We ran HSE06 on BaRh2Sn (space group P63/mmc, hexagonal) (-3% equibiaxial strain in (10-10), other strain components zero) and found that its strain energy is 18.89 meV atom⁻¹ and its average of the two in-plane principal stresses (tension taken as positive) is -4.448 GPa.

When InGa4P3Sb2 (space group Imm2, orthorhombic) (+0.8% uniaxial deformation along [001]) is calculated with r2SCAN, the strain energy is 0.352 meV atom⁻¹ and the uniaxial stress (tension positive) is 0.630 GPa.

We ran MACE-MPA-0 (machine-learned potential) on potassium niobate (space group Pm-3m, cubic) (-0.5% uniaxial deformation along [001]) and found that its strain energy is 0.332 meV atom⁻¹ and its uniaxial stress (tension positive) is -1.600 GPa.

When Al6BAs7 (space group R3m) (+1.5% biaxial strain in the (0001) plane) is calculated with PBEsol, the strain energy is 4.673 meV atom⁻¹ and the average of the two in-plane principal stresses (tension taken as positive) is 2.265 GPa.

We ran PET-OMat-S+D3(BJ) (machine-learned potential) on silver(III) oxide (space group Fdd2, orthorhombic) (under +1.12% shear between [010] and [001]) and found that its strain energy is 0.222 meV atom⁻¹ and its shearing stress (τ) is 0.508 GPa.

When Fe2CoPt2Ni3 (space group Pmmm, orthorhombic) (-2.25% uniaxial deformation along [100]) is calculated with EAM (force field), the strain energy is 1.009 meV atom⁻¹ and the uniaxial stress (tension positive) is -1.090 GPa.

We ran PBEsol on InAl11O17 (space group P63/mmc) (+2% biaxial strain in the (10-10) plane, other dimensions held) and found that its strain energy is 9.534 meV atom⁻¹ and its average of the two in-plane principal stresses (tension taken as positive) is 6.789 GPa.

When HfZrI4Cl2 (space group C2, monoclinic) ((001) in-plane biaxial strain of +1%) is calculated with r2SCAN+D3(BJ), the strain energy is 0.177 meV atom⁻¹ and the average of the two in-plane principal stresses (tension taken as positive) is 0.186 GPa.

When CaTiGe2O7 (space group C2, monoclinic) ((001) in-plane biaxial strain of +0.5%) is calculated with PBEsol, the strain energy is 0.249 meV atom⁻¹ and the average of the two in-plane principal stresses (tension taken as positive) is 0.875 GPa.

When Hf4AlC3 (space group P63/mmc) (-1% biaxial strain in the (11-20) plane) is calculated with MACE-MPA-0 (machine-learned potential), the strain energy is 3.891 meV atom⁻¹ and the average of the two in-plane principal stresses (tension taken as positive) is -4.295 GPa.

When RhCo4Ga5 (space group P4/mmm, tetragonal) (+0.5% uniaxial deformation along [001]) is calculated with r2SCAN (remark: doubtful), the strain energy is 0.070 meV atom⁻¹ and the uniaxial stress (tension positive) is 0.458 GPa.

When sulfur (space group P3221, trigonal) (+0.5% uniaxial deformation along [0001]) is calculated with rev-vdW-DF2 (remark: doubtful: it relaxed to a cell whose proportions differ from the given one's by over 8%), the strain energy is 0.226 meV atom⁻¹ and the uniaxial stress (tension positive) is 0.612 GPa.

We ran r2SCAN+D3(BJ) on C8H10N2O6 (space group P1, triclinic) (+1.2% uniaxial deformation along [100]) and found that its strain energy is 0.102 meV atom⁻¹ and its uniaxial stress (tension positive) is 0.126 GPa.

We ran PBEsol on In4Al3P5As2 (space group R3m) (+3% uniaxial strain along [11-20]) and found that its strain energy is 6.043 meV atom⁻¹ and its uniaxial stress (tension positive) is 2.685 GPa.

We ran PET-OMat-S (machine-learned potential) on FeB4 (space group Pnnm) (-1.5% biaxial strain in the (001) plane) and found that its strain energy is 6.419 meV atom⁻¹ and its average of the two in-plane principal stresses (tension taken as positive) is -9.967 GPa.

When silver carbonate (space group P21/m, monoclinic) (+1.5% axial strain along [100] at fixed cross-section) is calculated with r2SCAN, the strain energy is 0.264 meV atom⁻¹ and the uniaxial stress (tension positive) is 0.872 GPa.

We ran PET-OMat-S+D3(BJ) (machine-learned potential) on MgCdZn4Se6 (space group P3m1, trigonal) (-1.5% uniaxial deformation along [1-100]) and found that its strain energy is 1.034 meV atom⁻¹ and its uniaxial stress (tension positive) is -0.906 GPa.

When Au5Zn3 (space group P4/mmm, tetragonal) (+1.5% equibiaxial strain in (001), other strain components zero) is calculated with PET-MAD-S 1.6 (machine-learned potential), the strain energy is 4.919 meV atom⁻¹ and the average of the two in-plane principal stresses (tension taken as positive) is 3.121 GPa.

When V2Pt3 (space group Immm, orthorhombic) ((100) in-plane biaxial strain of -3%) is calculated with MACE-MPA-0 (machine-learned potential), the strain energy is 37.28 meV atom⁻¹ and the average of the two in-plane principal stresses (tension taken as positive) is -13.52 GPa.

We ran PBEsol on Ir7RhNi2 (space group P3m1, trigonal) (+1.5% uniaxial deformation along [0001]) and found that its strain energy is 3.732 meV atom⁻¹ and its uniaxial stress (tension positive) is 5.925 GPa.

When tetragonal indium monotelluride (space group I4/mcm, tetragonal) ((100) in-plane biaxial strain of -1.6%) is calculated with PBEsol, the strain energy is 3.065 meV atom⁻¹ and the average of the two in-plane principal stresses (tension taken as positive) is -1.025 GPa.

We ran SevenNet-0 (machine-learned potential) on SbInF6 (space group R-3) (-1.5% biaxial strain in the (0001) plane) (remark: doubtful: it relaxed to a cell whose proportions differ from the given one's by over 8%) and found that its strain energy is 0.272 meV atom⁻¹ and its average of the two in-plane principal stresses (tension taken as positive) is -0.145 GPa.

When Mn4Si7 (space group P-4c2) (+1.6% uniaxial strain along [001], other dimensions held) is calculated with r2SCAN, the strain energy is 3.682 meV atom⁻¹ and the uniaxial stress (tension positive) is 6.237 GPa.

When SrCaPd2Al4Si2 (space group C2) (-1.2% biaxial strain in the (100) plane) is calculated with HSE06 (remark: doubtful), the strain energy is 2.824 meV atom⁻¹.

When HfZn3Ga3 (space group R-3m, rhombohedral) ((0001) in-plane biaxial strain of -1%) is calculated with PET-MAD-S 1.6 (machine-learned potential), the strain energy is 2.318 meV atom⁻¹ and the average of the two in-plane principal stresses (tension taken as positive) is -2.138 GPa.

We ran PET-OMAD-S (machine-learned potential) on Ga8P4As3Sb (space group P3m1, trigonal) (+2% uniaxial deformation along [11-20]) and found that its strain energy is 2.502 meV atom⁻¹ and its uniaxial stress (tension positive) is 1.827 GPa.

We ran r2SCAN on KLaSn2O6 (space group P4/mmm, tetragonal) (-1.2% uniaxial deformation along [100]) and found that its strain energy is 1.831 meV atom⁻¹ and its uniaxial stress (tension positive) is -3.371 GPa.

We ran PET-MAD-S 1.6 (machine-learned potential) on RuZn7 (space group Fm-3m, cubic) (+1% uniaxial deformation along [001]) and found that its strain energy is 0.382 meV atom⁻¹ and its uniaxial stress (tension positive) is 0.824 GPa.

We ran r2SCAN on 27H-silicon carbide (+1% axial strain along [11-20] at fixed cross-section) and found that its strain energy is 1.656 meV atom⁻¹ and its uniaxial stress (tension positive) is 5.092 GPa.

When Ca2MoO5 (space group C2, monoclinic) ((001) in-plane biaxial strain of -2.25%) is calculated with r2SCAN, the strain energy is 6.306 meV atom⁻¹ and the average of the two in-plane principal stresses (tension taken as positive) is -2.731 GPa.

We ran r2SCAN on C40 chromium disilicide ((0001) in-plane biaxial strain of -1.5%) and found that its strain energy is 8.064 meV atom⁻¹ and its average of the two in-plane principal stresses (tension taken as positive) is -7.675 GPa.

We ran BEEF-vdW on In6GaAs6Sb (space group R3m, rhombohedral) (+3.6% equibiaxial strain in (0001), other strain components zero) and found that its strain energy is 23.45 meV atom⁻¹ and its average of the two in-plane principal stresses (tension taken as positive) is 3.170 GPa.